First-principles data

Q: What does r²SCAN give for CdSbAs (Pna21)?
A: The modulus of rigidity is 19 GPa and the Young's modulus is 49 GPa.

Q: What does r²SCAN give for CoSi3 (P-3m1)?
A: The modulus of rigidity is 60 GPa and the Young's modulus is 158 GPa.

Task: estimate the PBEsol result for Zr4Mg3N7 (I4/mmm).
Answer: modulus of rigidity 158 GPa and Young's modulus 382 GPa

Task: estimate the r²SCAN result for LiGeB6 (Cmce).
Answer: modulus of rigidity 140 GPa and Young's modulus 326 GPa

Task: estimate the PBEsol result for In2Au3Pr (P63/mmc).
Answer: modulus of rigidity 29 GPa and Young's modulus 78 GPa

Q: What does r²SCAN give for PbBaSi (Pmn21)?
A: The modulus of rigidity is 14 GPa and the Young's modulus is 37 GPa.

Q: What does r²SCAN give for Li2KAs (Pmmn)?
A: The modulus of rigidity is 14 GPa and the Young's modulus is 35 GPa.

Q: What does r2SCAN+rVV10 give for Sn3Ca2O8 (R-3m)?
A: The modulus of rigidity is 56 GPa and the Young's modulus is 145 GPa.

Q: What does r²SCAN give for Nb2ScN3 (R-3m)?
A: The modulus of rigidity is 210 GPa and the Young's modulus is 509 GPa.

Q: What does r2SCAN+U give for Ba2MoO4 (Immm)?
A: The modulus of rigidity is 60 GPa and the Young's modulus is 154 GPa.

Task: estimate the r2SCAN+rVV10 result for Ge4Te3Se (P63mc).
Answer: modulus of rigidity 21 GPa and Young's modulus 51 GPa

Q: What does r2SCAN+rVV10 give for W2SiS6 (P-3m1)?
A: The modulus of rigidity is 40 GPa and the Young's modulus is 96 GPa.

Task: estimate the r2SCAN+rVV10 result for NaKSi2O5 (P21/c).
Answer: modulus of rigidity 29 GPa and Young's modulus 74 GPa

Task: estimate the r2SCAN+U result for V3TaTi6O22 (P1).
Answer: modulus of rigidity 89 GPa and Young's modulus 227 GPa

Task: estimate the r²SCAN result for W7Ti2La4O27 (Cmmm).
Answer: modulus of rigidity 104 GPa and Young's modulus 271 GPa

Task: estimate the r2SCAN+rVV10 result for ThPt2CdBi2 (I-42d).
Answer: modulus of rigidity 30 GPa and Young's modulus 83 GPa